{"formula": "CuRb4Si2O7", "sg": "P-1, no. 2", "case": "neutral Rb interstitial, 28-atom cell", "xc": "HLE16", "net magnetic moment of the simulation cell (spin only) [μB]": 0.984, "largest single-site spin moment (m_max) [μB]": 0.416}
{"formula": "Cu2Co4Nb5Ta", "sg": "I4/mmm, no. 139", "xc": "r²SCAN", "density ρ [g cm⁻³]": 9.842, "average distance from each atom to its closest neighbor [angstrom]": 2.663, "a-axis length [angstrom]": 3.896, "lattice parameter c [angstrom]": 22.42, "average nearest-neighbor distance around Ta (CN = 12) [angstrom]": 2.695, "average nearest-neighbor distance around Nb (CN = 12) [angstrom]": 2.723}
{"formula": "ZnPdY", "sg": "P31m, no. 157", "case": "substitutional Hf on the Y site, 1 in 9", "xc": "r²SCAN", "a-axis length [angstrom]": 7.245, "lattice parameter c [angstrom]": 3.803, "mean dopant–neighbour distance over the 11 closest atoms [angstrom]": 2.981, "change in average atomic volume [%]": -1.593}
{"formula": "PtCaGe", "sg": "P21/c, no. 14", "case": "(001) surface plane, 10.5 Å film", "xc": "HSE", "calculated E_gap [eV]": 0.0}
{"formula": "BeAs2", "sg": "P21/c, no. 14", "case": "(100) surface plane, 8.4 Å film", "xc": "PBEsol+D3(BJ)", "ionization energy [eV]": 4.8}
{"formula": "CoAsS", "sg": "Pca21, no. 29", "case": "substitutional Te on the As site, 1 in 8", "expt.": "undoped CoAsS (cobaltite, Pca21): band gap 0.5 eV", "xc": "HSE", "calculated widest gap in the density of states around E_F [eV]": 0.872, "calculated HOMO-LUMO gap [eV]": 0.000, "net magnetic moment of the simulation cell (spin only) [μB]": 1, "largest single-site spin moment (m_max) [μB]": 0.420}
{"formula": "BiSb3SeTe5", "case": "neutral Sb vacancy (site 3 of 3) in a sheet, 20-atom cell", "xc": "GGA-PBEsol", "distance between the outermost atomic planes [angstrom]": 7.420, "average displacement of first-nearest-neighbor atoms away from the defect site [angstrom]": -0.474, "maximum host-atom displacement Δr_max [angstrom]": 2.392}
{"formula": "1T-ZrTe2", "sg": "P-3m1", "case": "Y substituting for Zr, 1 in 9", "xc": "OFR2", "density of states within about 0.4 eV of the Fermi energy [states/eV per atom]": 0.243}
{"formula": "In2AlAs2Sb", "sg": "Cm", "case": "(010) surface, 6.5 Å film", "xc": "r²SCAN", "calculated E_g^dir [eV]": 1.032}
{"formula": "Ag2GeSTe2", "sg": "Cmc21, no. 36", "case": "(010) surface plane, 7.3 Å film", "xc": "PET-OMAD-S (machine-learned potential)", "surface energy γ [J m-2]": 0.1}
{"formula": "TaTiGe", "sg": "I4/mmm, no. 139", "case": "(001) surface plane, 7.1 Å film", "xc": "HSE", "density of states within about 0.2 eV of the Fermi energy [states/eV per atom]": 0.529}
{"formula": "SrMg2H6", "sg": "P4/mmm", "case": "neutral H vacancy (site 1 of 3), 72-atom cell", "xc": "r²SCAN", "net magnetic moment of the simulation cell (spin only) [μB]": 1, "largest single-site spin moment (m_max) [μB]": 0.023}
{"formula": "Co2Ni2PdPt5Cu6", "sg": "P1", "xc": "HSE", "calculated E_gap [eV]": 0.0}
{"formula": "Sc6As2Te3Se", "sg": "P-1, no. 2", "xc": "GGA-PBEsol", "density of states within about 0.4 eV of the Fermi energy [states/eV per atom]": 0.493}
{"formula": "Ca2NCl", "sg": "P63/mmc, no. 194", "case": "(11-20) surface plane, 9.0 Å film", "xc": "DFT-LDA", "remark": "doubtful: the result may owe much to the strain of another method's geometry", "calculated E_gap [eV]": 1.4}
{"formula": "ZnCaO2", "sg": "Pnma, no. 62", "xc": "HSE", "formation energy [eV/atom]": -2.2}